Calculated properties

At the HSE06 level, the Pb_Se defect (site 2 of 3) in HfSe3 in P2_1/m (1 out of 24) (remark: doubtful: it includes the strain energy of another functional's geometry) shows a substitution energy E_sub of 0.60 eV.
At the HSE06 level, Al2GaN2P in P3m1 (remark: doubtful: it includes the strain energy of another functional's geometry) shows a ΔHf of -0.62 eV atom⁻¹.
At the HSE06 level, CrGaPd14 in P4/mmm shows an electronic DOS in a window of about ±0.4 eV centered on the Fermi energy of 0.583 states/eV per atom, a spin polarisation near the Fermi level of 48.04 % and a highest spin magnetic moment among all atomic sites of 3.664 μ_B.
At the PBEsol level, Zr substituting for Ti in TiNbCo4Al2 in P-4m2 (1 in 4) shows a substitution energy E_sub of 0.48 eV.
At the EAM (force field) level, Co3Fe2PdPt in Cm shows a Debye characteristic temperature from elastic data of 293.3 K.
At the rev-vdW-DF2 level, BaSSe in Cmcm shows a ΔHf of -1.48 eV atom⁻¹.
At the HSE06+D3 level, a two-dimensional structure of Hf3S3Se2Te in R3 (2 monolayers) shows an average distance from each atom to its closest neighbor of 2.599 Å, a separation of the outermost nuclei along the surface normal of 9.643 Å and a mean layer spacing of 6.397 Å.
At the r2SCAN level, Br6CeCs2 in P-3m1 shows an average volume per atom of 38.3 Å3/atom.
At the TM level, Au2Co3Ru4 in Fmm2 (remark: not the ground state) shows an electronic DOS in a window of about ±0.4 eV centered on the Fermi energy of 1.108 states/eV per atom, a spin polarisation near the Fermi level of -3.91 % and a highest spin magnetic moment among all atomic sites of 1.719 μ_B.
According to PET-MAD-S 1.6 (machine-learned potential), Se2Zr3 in I4/mmm has a ΔHf of -1.22 eV atom⁻¹.
According to LDA, the HfNiRuSi2 (100) surface in I-4m2 (7.6-Å-thick slab) (remark: doubtful: it includes the strain energy of another functional's geometry) has a specific surface energy of 2.64 J m-2.
At the MACE-MPA-0 (machine-learned potential) level, CoIr8Rh2 in C2/m shows a ΔHf of 0.00 eV atom⁻¹.